Calculated properties

Task: estimate the DFT-HSE06 result for BaSbH (space group R3m).
Answer: calculated electronic band gap 0.93 eV

Q: What does DFT-HSE06 give for Au6ZnCu2 (space group P-1)?
A: The calculated electronic band gap is 0.00 eV.